Calculated properties

Zr2N2O (C2/m) by PBEsol (remark: without LO-TO splitting) => highest-frequency Γ mode without LO–TO splitting 675 cm⁻¹